Computed values

* intermetallic MgIrGa₂ (space group No. 14): r²SCAN mean atoms-in-molecules (AIM) basin volume for Mg 6.1 Å3, mean atoms-in-molecules (AIM) basin volume for Ir 27.2 Å3, mean atoms-in-molecules (AIM) basin volume for Ga 16.3 Å3
* TlHgMnCl5 (space group C2/c): r2SCAN+U+rVV10 mean atoms-in-molecules (AIM) basin volume for Tl 31.2 Å3, mean atoms-in-molecules (AIM) basin volume for Hg 20.4 Å3, mean atoms-in-molecules (AIM) basin volume for Mn 14.2 Å3, mean atoms-in-molecules (AIM) basin volume for Cl 31.4 Å3
* Sr2MgRh4Ge3 (space group P-4m2): r²SCAN mean atoms-in-molecules (AIM) basin volume for Sr 17.5 Å3, mean atoms-in-molecules (AIM) basin volume for Mg 6.1 Å3, mean atoms-in-molecules (AIM) basin volume for Rh 23.2 Å3, mean atoms-in-molecules (AIM) basin volume for Ge 18.5 Å3
* C16H9ClO4 (space group P-1): r2SCAN+rVV10 mean atoms-in-molecules (AIM) basin volume for C 9.4 Å3, mean atoms-in-molecules (AIM) basin volume for H 6.3 Å3, mean atoms-in-molecules (AIM) basin volume for O 15.9 Å3, mean atoms-in-molecules (AIM) basin volume for Cl 30.4 Å3
* zincochromite (ZnCr₂O₄): r2SCAN+U mean atoms-in-molecules (AIM) basin volume for Zn 10.6 Å3, mean atoms-in-molecules (AIM) basin volume for Cr 7.6 Å3, mean atoms-in-molecules (AIM) basin volume for O 11.6 Å3
* NbP2S6 (space group P1): r2SCAN+rVV10 mean atoms-in-molecules (AIM) basin volume for Nb 13.4 Å3, mean atoms-in-molecules (AIM) basin volume for P 11.1 Å3, mean atoms-in-molecules (AIM) basin volume for S 27.4 Å3
* lutetium osmium silicide LuOs₂Si₂ (space group No. 139): r²SCAN mean atoms-in-molecules (AIM) basin volume for Lu 14.1 Å3, mean atoms-in-molecules (AIM) basin volume for Os 21.8 Å3, mean atoms-in-molecules (AIM) basin volume for Si 11.8 Å3
* Sc2Pt2Ga3Ge (space group Cm): r²SCAN mean atoms-in-molecules (AIM) basin volume for Sc 11.3 Å3, mean atoms-in-molecules (AIM) basin volume for Pt 23.7 Å3, mean atoms-in-molecules (AIM) basin volume for Ga 15.6 Å3, mean atoms-in-molecules (AIM) basin volume for Ge 17.8 Å3
* intermetallic Y₂Ni₄CuGa₃ (space group No. 115): r²SCAN mean atoms-in-molecules (AIM) basin volume for Y 15.0 Å3, mean atoms-in-molecules (AIM) basin volume for Ni 15.8 Å3, mean atoms-in-molecules (AIM) basin volume for Cu 14.5 Å3, mean atoms-in-molecules (AIM) basin volume for Ga 16.2 Å3
* rubidium plutonium tantalum oxide Rb₂PuTa₃O₁₂ (space group No. 166): r2SCAN+U mean atoms-in-molecules (AIM) basin volume for Rb 30.1 Å3, mean atoms-in-molecules (AIM) basin volume for Pu 13.0 Å3, mean atoms-in-molecules (AIM) basin volume for Ta 9.0 Å3, mean atoms-in-molecules (AIM) basin volume for O 15.7 Å3
* C₁₀H₁₂N₂O₃S (space group No. 2): r2SCAN+rVV10 mean atoms-in-molecules (AIM) basin volume for C 9.4 Å3, mean atoms-in-molecules (AIM) basin volume for H 6.0 Å3, mean atoms-in-molecules (AIM) basin volume for O 17.8 Å3, mean atoms-in-molecules (AIM) basin volume for N 12.3 Å3, mean atoms-in-molecules (AIM) basin volume for S 4.4 Å3
* Cs2Mo3O10 (space group C2/c): r²SCAN mean atoms-in-molecules (AIM) basin volume for Cs 36.6 Å3, mean atoms-in-molecules (AIM) basin volume for Mo 10.0 Å3, mean atoms-in-molecules (AIM) basin volume for O 18.0 Å3
* RbSbSeS (space group P-1): r2SCAN+rVV10 mean atoms-in-molecules (AIM) basin volume for Rb 28.9 Å3, mean atoms-in-molecules (AIM) basin volume for Sb 30.0 Å3, mean atoms-in-molecules (AIM) basin volume for Se 39.3 Å3, mean atoms-in-molecules (AIM) basin volume for S 34.7 Å3
* titanium vanadium indium carbide Ti₄V₂In₃C₃ (space group No. 15): r²SCAN mean atoms-in-molecules (AIM) basin volume for Ti 10.0 Å3, mean atoms-in-molecules (AIM) basin volume for V 10.6 Å3, mean atoms-in-molecules (AIM) basin volume for In 24.3 Å3, mean atoms-in-molecules (AIM) basin volume for C 12.8 Å3
* scandium tungsten nitride ScWN₃ (space group No. 11): r²SCAN mean atoms-in-molecules (AIM) basin volume for Sc 9.3 Å3, mean atoms-in-molecules (AIM) basin volume for W 11.3 Å3, mean atoms-in-molecules (AIM) basin volume for N 16.3 Å3
* lithium scandium uranium selenide Li₂Sc₂USe₆ (space group No. 12): r²SCAN mean atoms-in-molecules (AIM) basin volume for Li 4.0 Å3, mean atoms-in-molecules (AIM) basin volume for Sc 10.8 Å3, mean atoms-in-molecules (AIM) basin volume for U 20.3 Å3, mean atoms-in-molecules (AIM) basin volume for Se 35.2 Å3
* tantalum boride Ta₅B₆ (space group No. 65): r²SCAN mean atoms-in-molecules (AIM) basin volume for Ta 12.5 Å3, mean atoms-in-molecules (AIM) basin volume for B 9.1 Å3
* CaCoGe2O6 (space group C2/c): r2SCAN+U mean atoms-in-molecules (AIM) basin volume for Ca 11.7 Å3, mean atoms-in-molecules (AIM) basin volume for Co 9.2 Å3, mean atoms-in-molecules (AIM) basin volume for Ge 7.8 Å3, mean atoms-in-molecules (AIM) basin volume for O 13.9 Å3
* strontium zinc fluoride Sr₂Zn₃F₁₀ (space group No. 12): r²SCAN mean atoms-in-molecules (AIM) basin volume for Sr 16.9 Å3, mean atoms-in-molecules (AIM) basin volume for Zn 8.3 Å3, mean atoms-in-molecules (AIM) basin volume for F 13.0 Å3
* rubidium zinc manganese chloride RbZn₂MnCl₈ (space group No. 2): r2SCAN+U+rVV10 mean atoms-in-molecules (AIM) basin volume for Rb 28.7 Å3, mean atoms-in-molecules (AIM) basin volume for Zn 12.4 Å3, mean atoms-in-molecules (AIM) basin volume for Mn 9.6 Å3, mean atoms-in-molecules (AIM) basin volume for Cl 28.6 Å3
* C₁₂H₁₂N₂O₅ (space group No. 2): r2SCAN+rVV10 mean atoms-in-molecules (AIM) basin volume for C 10.0 Å3, mean atoms-in-molecules (AIM) basin volume for H 5.5 Å3, mean atoms-in-molecules (AIM) basin volume for O 16.1 Å3, mean atoms-in-molecules (AIM) basin volume for N 8.5 Å3
* Co2Ni3Ir (space group Cmmm): r²SCAN mean atoms-in-molecules (AIM) basin volume for Co 10.3 Å3, mean atoms-in-molecules (AIM) basin volume for Ni 10.5 Å3, mean atoms-in-molecules (AIM) basin volume for Ir 16.3 Å3
* silver gold telluride Ag₂AuTe₃ (space group No. 71): r²SCAN mean atoms-in-molecules (AIM) basin volume for Ag 19.8 Å3, mean atoms-in-molecules (AIM) basin volume for Au 22.2 Å3, mean atoms-in-molecules (AIM) basin volume for Te 28.5 Å3
* C₁₆H₂₂CdN₄O₈ (space group No. 2): r2SCAN+rVV10 mean atoms-in-molecules (AIM) basin volume for N 14.5 Å3, mean atoms-in-molecules (AIM) basin volume for H 4.4 Å3, mean atoms-in-molecules (AIM) basin volume for Cd 15.1 Å3, mean atoms-in-molecules (AIM) basin volume for C 9.4 Å3, mean atoms-in-molecules (AIM) basin volume for O 16.6 Å3
* rubidium neptunium plutonium sulfide Rb₃NpPu₃S₈ (space group No. 166): r2SCAN+rVV10 mean atoms-in-molecules (AIM) basin volume for Rb 28.4 Å3, mean atoms-in-molecules (AIM) basin volume for Np 19.3 Å3, mean atoms-in-molecules (AIM) basin volume for Pu 20.8 Å3, mean atoms-in-molecules (AIM) basin volume for S 33.1 Å3
* intermetallic Ti₂IrCu (space group No. 225): r²SCAN mean atoms-in-molecules (AIM) basin volume for Ti 9.6 Å3, mean atoms-in-molecules (AIM) basin volume for Ir 24.7 Å3, mean atoms-in-molecules (AIM) basin volume for Cu 14.4 Å3
* Ba8Ni6N7 (space group C2/c): r²SCAN mean atoms-in-molecules (AIM) basin volume for Ba 27.5 Å3, mean atoms-in-molecules (AIM) basin volume for Ni 20.8 Å3, mean atoms-in-molecules (AIM) basin volume for N 15.5 Å3
* intermetallic V₂Mn₂Ga (space group No. 107): r²SCAN mean atoms-in-molecules (AIM) basin volume for V 12.2 Å3, mean atoms-in-molecules (AIM) basin volume for Mn 14.7 Å3, mean atoms-in-molecules (AIM) basin volume for Ga 16.5 Å3
* intermetallic BaAg₂Ga₃ (space group No. 63): r²SCAN mean atoms-in-molecules (AIM) basin volume for Ba 27.9 Å3, mean atoms-in-molecules (AIM) basin volume for Ag 21.0 Å3, mean atoms-in-molecules (AIM) basin volume for Ga 20.5 Å3
* niobium cobalt silicide NbCoSi (space group No. 62): r²SCAN mean atoms-in-molecules (AIM) basin volume for Nb 13.4 Å3, mean atoms-in-molecules (AIM) basin volume for Co 12.5 Å3, mean atoms-in-molecules (AIM) basin volume for Si 13.7 Å3
* TlScPuBr6 (space group P-31c): r2SCAN+U mean atoms-in-molecules (AIM) basin volume for Tl 34.5 Å3, mean atoms-in-molecules (AIM) basin volume for Sc 10.9 Å3, mean atoms-in-molecules (AIM) basin volume for Pu 24.5 Å3, mean atoms-in-molecules (AIM) basin volume for Br 41.5 Å3
* europium iridium germanide EuIrGe₃ (space group No. 107): r²SCAN mean atoms-in-molecules (AIM) basin volume for Eu 19.2 Å3, mean atoms-in-molecules (AIM) basin volume for Ir 23.6 Å3, mean atoms-in-molecules (AIM) basin volume for Ge 18.6 Å3